## initially bare β-Si3N4(10-10), after replacing 0.8 N per nm² by 3 Br each, 1.32 nm² cell
rev-vdW-DF2//r²SCAN+rVV10 results
remark: a rebuilt layer, which a real surface needn't reach
E<sub>vac</sub>(modified) − E<sub>vac</sub>(unmodified), each relative to the potential deep in the slab: -0.14 eV

## bare (-111) surface of monoclinic ZrO<sub>2</sub>, surface Zr atom (bonded to 6 O, and to Br of the adsorbate; 0.8 Å below the adsorbate-free surface's top heavy atom) beside reacted Br2 (split into Br (on Zr) and Br (on O and Zr)), 0.75 nm⁻² coverage
r²SCAN+rVV10 results
remark: other products may be lower
shortest Zr–O bond length: 1.99 Å
length of the longest zirconium–oxygen bond: 2.25 Å
substrate–adsorbate bond distance d(Zr–Br): 3.10 Å

## amorphous InGaZnO_x (In/Ga/Zn molar ratio 3/1/2), hydroxyl's O at an O vacancy holding two H (charge +2)
LAK ΔSCF on r²SCAN geometries results
remark: a learned potential made the glass; some sites include a lasting rearrangement of the glass
1σ of the O 1s CLS (N = 7 sites): 0.38 eV

## fluorinated anatase TiO<sub>2</sub> (101) slab with 10.3 F atoms per square nanometre, reaction Ti* + F* + H(Me2amd)(g) → Ti(Me2amd)* + HF(g) (Me2amd = N,N'-dimethylacetamidinate) at a top Ti atom (originally bonded to 4 O and 2 F), in-plane supercell area: 1.16 nm2
r²SCAN+rVV10 results
remark: not checked against measurements
ΔE<sub>uptake</sub> of the ligand: 0.25 eV

## tetragonal PbTiO<sub>3</sub>, F interstitial
r²SCAN with HSE06 band edges results
remark: a lower state may be missing; the guest may have taken a host atom's site; a further charge may be stable
most positive stable charge state: 1 e

## amorphous In-Ga-Zn oxide (In:Ga:Zn = 1:1:4), Zn atom (bonded to 5 O; 3.67 Å from the defect) at an O vacancy (charge 0; the missing O was bonded to 1 Ga and 2 Zn; nearest metals Ga at 1.5 Å, Zn at 1.7 Å, Zn at 2.2 Å, Zn at 3.1 Å and Zn at 3.2 Å)
r²SCAN results
remark: not checked against measurements; a learned potential made the glass; with the core hole its sign may differ
ΔE<sub>B</sub>(Zn 1s, initial state) with respect to the pristine-film Zn average: 0.12 eV
Zn 1s binding energy shift in the initial-state approximation, relative to the same atom without the defect: 0.00 eV

## zinc-blende GaP (space group F-43m), N on P's site next to interstitial H, charge 0, spin 1/2, about C3v symmetry, nucleus: N with 1 H at 1.04 Å and 3 Ga at 2.03 Å, part of the defect, 3.16 Å from the atom with the most spin
HSE06 results
¹⁴N isotropic hyperfine coupling constant: 56.9 MHz
nitrogen-14 anisotropic hyperfine parameter (A∥ − a)/2: 4.30 MHz
¹⁴N quadrupole coupling constant e²qQ/h: -0.04 MHz
N↑ − N↓ in the atom's Voronoi cell: 0.080 electrons
atomic s spin population ρ<sub>s</sub> (PAW sphere): 0.018 electrons
p-projected spin magnetization within the atom's PAW sphere: 0.054 electrons

## solid Mn(C7H11)(PMe3)(CO)2 (C7H11 has SMILES C=C(C)[CH-]C(=C)C), molecular crystal, space group Pnma, Z = 4
r²SCAN-D4//rev-vdW-DF2 results
remark: the same calculation in rev-vdW-DF2 missed its lab check on differences between like compounds
static sublimation energy without vibrational contributions: 102.9 kJ mol⁻¹
latent heat of sublimation at 298 K: 96.8 kJ mol⁻¹
ΔE<sub>disp</sub> (D4 part of the static sublimation energy): 65.1 kJ mol⁻¹

## SiHCl<sub>3</sub>(ads) → SiHCl<sub>2</sub>(ads) + Cl(ads) on WSi<sub>2</sub>(112) (tetragonal, Si termination, Br precoverage 6.4 nm⁻²), periodic surface cell of 1.24 square nanometres
optB88-vdW//rev-vdW-DF2 results
remark: not checked against measurements; the surface itself rearranges; the layer rearranges into a higher form than its reference, and a lower one may exist; the layer has a lower arrangement that the search missed
reaction energy with each species adsorbed separately: 0.31 eV

## CoCp2 adsorbed on Ge(100)-(2×1), with one OH and one H on each dimer, and every OH on the same side of the row, adsorbed as the whole molecule, 0.78 per square nanometre
HSE06-D3//r²SCAN+rVV10 results
remark: not checked against measurements; the gap nearly closes, so it's sensitive to the cell and method
adsorption energy (negative if bound): -0.62 eV

## clean Si<sub>0.5</sub>Ge<sub>0.5</sub>(001)-2×1 slab, gain peak (mostly the antisymmetric deformation of CH3 bonded to Si) in the infrared difference spectrum (after less before, reacting groups only, field normal to the surface, 20 cm-1 line width) of the step SiH3CH3(g) → SiH2CH3* + H* (at the two atoms of one dimer (bare Si and bare Si)), slab model with a cell area of 2.5 nm²
r²SCAN+rVV10 results
remark: not checked against measurements; the product may have lower forms
IR intensity increase ΔI per cell, as one line of the same peak height: 3.2 km/mol

## ScBr<sub>3</sub>* dissociation to ScBr<sub>2</sub>* and Br* on the Al/Sc-terminated Al<sub>3</sub>Sc(111) surface at a preadsorbed CH<sub>3</sub> coverage of 8.6 nm⁻², periodic surface cell of 1.16 square nanometres
optB88-vdW//rev-vdW-DF2 results
remark: the same calculation in rev-vdW-DF2 missed its lab check on clean surfaces' barriers; the barrier may be too high, as the path starts above the reactants' lowest state; the saddle has no imaginary mode on a rigid slab
apparent activation barrier, referenced to the gas-phase reactant: 0.17 eV

## an extra O atom in amorphous Ru46W28N26, in one cell, at the highest saddle of the easiest endless path, with nearby atoms W 1.95, Ru 1.98, Ru 2.00 Å away
r²SCAN results
remark: a learned potential made the glass; no mode is imaginary here, as the unstable one also moves the host
wavenumber of the lowest of three localised oxygen modes in a rigid host: 235 cm^-1
O vibrational frequency (host atoms fixed, middle of three modes): 562 cm^-1
wavenumber of the highest of three localised oxygen modes in a rigid host: 674 cm^-1

## NbSi<sub>2</sub> (space group P6<sub>2</sub>22, No. 180), Cr impurity, chemical potentials bounded by the elemental phases or spontaneous vacancy formation, competing compounds not considered
PBEsol on r²SCAN geometries results
remark: the same calculation in r2SCAN missed its lab check; this route is in doubt
Nb-rich equilibrium activation enthalpy of diffusion via V_Nb, with its most stable site as the zero of energy: 8.57 eV
Si-rich equilibrium activation enthalpy of diffusion via V_Nb, with its most stable site as the zero of energy: 6.59 eV

## Si-site N complexed with H in the vicinity of the Si(001)–HfO<sub>2</sub> interface, d = 2.1 Å into Si, interface 1: upper Si(001)/HfO<sub>2</sub>
TASK results
remark: one site in one model; a metastable level in HSE06; its depth differs with its charge; the same calculation in HSE06 missed its lab check
+2/+1 CTL with respect to the VBM of Si: 0.52 eV

## GaAl<sub>7</sub>N<sub>8</sub> (space group Cm, No. 8), Re at the Al position, alloy with ordered site occupancy, 4b crystallographic site with 4 adjacent nitrogen atoms, 1.89 Å away on average
DD-RSH-CAM results
remark: spin-orbit coupling matters here, and is left out; less sure for a partly filled d or f shell
transition level (4+/3+) above E<sub>v</sub>: 0.43 eV
transition level (4+/3+) below E<sub>c</sub>: 5.56 eV
triple donor level (3+/2+) above E<sub>v</sub>: 0.95 eV
triple donor level (3+/2+) below E<sub>c</sub>: 5.03 eV
double donor level (2+/+) above E<sub>v</sub>: 2.82 eV
double donor level (2+/+) below E<sub>c</sub>: 3.16 eV

## rocksalt TaC, Au–vacancy defect pair (Au<sub>Ta</sub>–V<sub>Ta</sub>), at the lowest point of the migration energy curve
PBEsol results
remark: a rival form or path lies close; not checked against measurements
lowest eigenvalue of the elastic dipole tensor (positive for lattice expansion): 2.7 eV
intermediate eigenvalue of the elastic dipole tensor (positive for lattice expansion): 7.7 eV
largest eigenvalue of the defect force-dipole tensor (positive when the defect expands the lattice): 17.3 eV

## bare (0001)-oriented α-Al<sub>2</sub>O<sub>3</sub> substrate, ordered monolayer of the thiol C18H38S (R-SH → RS* + H*, R = octadecyl, H* on a surface anion), Γ = 3.41 molecules nm⁻², 2/cell
optB88-vdW on rev-vdW-DF2 geometries results
remark: this kind of calculation missed its lab check; such changes were mostly too negative
vacuum level shift ΔE<sub>vac</sub> on coating, excluding band bending: 0.99 eV

## single iron atom on the (111) face of iridium, unreacted on the surface
RPBE results
remark: the same calculation in r2SCAN+rVV10 missed its lab check
binding energy relative to the free atom (positive = bound): 3.78 eV

## zincblende InP, S–vacancy defect pair (S<sub>P</sub>–V<sub>P</sub>), charge +1, spin 1/2, about C1 symmetry, nucleus: In with 3 P at 2.56 to 2.62 Å and 1 In at 3.23 Å, 4.08 Å from the atom with the most spin
PBEsol on HSE06 geometries results
remark: this charge is never the stable one; the isotropic part lacks core polarization
Fermi contact hyperfine parameter a of ¹¹⁵In: 854 MHz
b(¹¹⁵In) (A∥ = a + 2b): 30.1 MHz

## InAlP<sub>2</sub> (space group P-4m2, No. 115), Li at the In position
DD-RSH-CAM results
remark: this charge state isn't settled
minimum Li–P interatomic distance in charge state +4: 2.54 Å
off-centre displacement of the Li atom at charge +4: 2.48 Å

## hydroxylated wurtzite ZnO(10-10), with 3.0 terminal OH, 3.0 bridging OH and 3.0 H2O per nm², C atom (in C4H13N2Si; bonded to 3 H and N; one of 4 alike) of the adsorbed product of the step O-H* + SiH(NMe2)3 → O-SiH(NMe2)2* + HNMe2, coverage 0.75 per nm²
r²SCAN ΔSCF on r²SCAN+rVV10 geometries results
remark: not checked against measurements; the product may have lower forms
C 1s core-level shift (CLS) referenced to C with 3 H and one N as bonded neighbors in the free tris(dimethylamino)silane (3DMAS) molecule: -0.70 eV
initial-state C 1s CLS (ref.: C bonded to 3 H and N in gas-phase TDMAS, SiH(NMe2)3): 0.29 eV
screening part of the carbon 1s chemical shift, ref. C bound to 3 H and N in gaseous 3DMAS: -0.99 eV

## protolysis reaction AlH(CH<sub>3</sub>)<sub>2</sub>(g) + CH<sub>3</sub>C(O)OH(g) → Al(CH<sub>3</sub>C(O)O)(CH<sub>3</sub>)<sub>2</sub>(g) + H<sub>2</sub>(g)
ωB97X-D3(BJ) results
interatomic distance R(Al-O) of the newly created bond in the first product: 1.92 Å
Mayer bond order between the newly bonded Al and O atoms in the first product: 1.21
charge on Al in the first product from Hirshfeld population analysis: 0.55 e
length of the hydrogen–hydrogen bond formed in the second reaction product: 0.76 Å
Mayer bond order of the new H-H bond in the second product: 1.00

## InSb (F-43m) with Ca replacing 3.12% of the In atoms (4.5×10²⁰ cm⁻³), periodic dopant array, charge state q = 0, cell fixed to the undoped r2SCAN+rVV10 lattice, no SOC
HSE06 on r²SCAN geometries results
remark: not checked against measurements
zone-folding-corrected Fermi velocity ratio v<sub>F</sub>(doped)/v<sub>F</sub>(undoped band): 0.89
spectral weight retained by the unfolded band at E<sub>F</sub>: 92 %
Ca character of the band at the Fermi surface: 1.3 %
wavefunction weight of the undoped band on the replaced atom at k<sub>F</sub>: 0.6 %

## gaseous BMe2(dmae), name: (2-dimethylaminoethoxy)dimethylborane
G0W0@ωB97X-D3(BJ)//ωB97X-D3(BJ) results
binding energy of occupied level 7, counted from the highest, with levels of like energy grouped: 13.2 eV
binding energy of occupied level 8, counted from the highest, with levels of like energy grouped: 13.4 eV
binding energy of occupied level 9, counted from the highest, with levels of like energy grouped: 13.5 eV
binding energy of occupied level 10, counted from the highest, with levels of like energy grouped: 13.9 eV
binding energy of occupied level 11, counted from the highest, with levels of like energy grouped: 14.7 eV
binding energy of occupied level 12, counted from the highest, with levels of like energy grouped: 15.0 eV

## α-cristobalite SiO<sub>2</sub>(101) with a single-silanol density of 4.9 nm⁻², band of the Mo-N stretch of N bonded to two C and Mo (3 modes per cell) at the reacting site before the step O-Mo(NMe2)3* → O-MoH(NMe2)2* + MeN=CH2 (earlier: Mo(NMe2)4 binds at O-H and loses NMe2 as HNMe2), slab model with a cell area of 1.6 nm²
PBEsol results
average interatomic distance in the bonds that stretch: 1.936 Å

## elementary step Ti(CH<sub>3</sub>)Cl<sub>3</sub>(ads) + SiI<sub>3</sub>(ads) → Ti(CH<sub>3</sub>)Cl<sub>2</sub>(ads) + SiClI<sub>3</sub>(ads) on Si-terminated C49 TiSi<sub>2</sub>(021) (a < c < b axis setting)
rev-vdW-DF2 results
remark: this method puts whole depositions too far uphill; an adsorbed state has a lower form, perhaps behind a barrier; the surface itself rearranges; an adsorbate has partly split
reaction energy with each species adsorbed separately: 0.24 eV

## p(2×2) asymmetric-dimer reconstruction of clean Si(100), N atom (bonded to 2 C and Si, and to Si of the surface; one of 2 alike) of intact adsorbed SiH2(NEt2)2, 0.42 nm⁻² coverage
r²SCAN ΔSCF on r²SCAN+rVV10 geometries results
remark: not checked against measurements; partly dissociated, with a bond stretched by over 18%; at best metastable, as a reacted form is lower
N 1s core-level BE shift referenced to N bonded to 2 C and Si in the isolated BDEAS precursor: 0.44 eV
initial-state part of the N 1s shift (relative to N bonded to 2 C and Si in gaseous SiH2(NEt2)2): 2.66 eV
final-state (screening) part of the N 1s shift (relative to N bonded to 2 C and Si in gaseous SiH2(NEt2)2): -2.22 eV

## amorphous indium-gallium oxide (1:1 In:Ga), O atom (bonded to 2 In and 1 Ga at 1.91 to 2.12 Å) (the higher in coupling of 2 such), defect-free quenched configuration #8
r²SCAN results
remark: such values missed their lab check; a learned potential made the glass; the sign means little, as η is near 1
¹⁷O QCC (C_Q): 3.91 MHz
electric field gradient asymmetry parameter: 0.93

## cubic GaSb, O at the Sb position, 1E20 defects/cm3 of charge -1, O relaxes away from the ideal site, phonon scattering by carriers not included
r²SCAN + T-matrix and Boltzmann transport results
remark: this method missed its lab check on dopants that give free carriers; the defect's scattering is probably a little low
phonon heat conductivity at a temperature of 200 K: 15.7 W/m·K
phonon heat conductivity at a temperature of 400 K: 10.2 W/m·K
phonon heat conductivity at a temperature of 600 K: 7.69 W/m·K

## amorphous indium-zinc oxide (5:1 In:Zn), no defects introduced
HSE06 ΔSCF on r²SCAN geometries results
remark: such values missed their lab check; a learned potential made the glass
Δ⟨BE(O 1s) − BE(In 3d)⟩ vs crystalline In<sub>2</sub>O<sub>3</sub>, mean of 7 quenched samples: -0.16 eV
lowest shift among 7 quenched samples in the mean O 1s minus In 3d binding-energy difference, referenced to crystalline In<sub>2</sub>O<sub>3</sub>: -0.20 eV
change in the mean O 1s − In 3d binding-energy difference relative to crystalline In<sub>2</sub>O<sub>3</sub>, highest of 7 quenched samples: -0.11 eV
between-sample variability (1 s.d.) of the shift in the mean O 1s binding energy referenced to In 3d, for 7 quenched samples: 0.03 eV
Δ⟨BE(O 1s) − BE(Zn 2p)⟩ vs crystalline ZnO, mean of 7 quenched samples: -0.49 eV
lowest shift among 7 quenched samples in the mean O 1s minus Zn 2p binding-energy difference, referenced to crystalline ZnO: -0.60 eV

## amorphous InGaZnO_x (In/Ga/Zn molar ratio 2/3/1), O atom (bonded to 2 In and 1 Ga; to 3 In and 1 Ga without the defect; 3.43 Å from the defect) at interstitial H (charge -1; as a hydroxyl; nearest metals In at 2.6 Å, Ga at 2.6 Å, In at 2.7 Å, Ga at 2.8 Å and In at 2.8 Å)
HSE06 on r²SCAN geometries results
remark: such values missed their lab check; a learned potential made the glass; metals trap two of the electrons, and in HSE06 such forms are almost never as stable as charge +1; includes a lasting rearrangement of the glass
¹⁷O QCC (C_Q): 5.33 MHz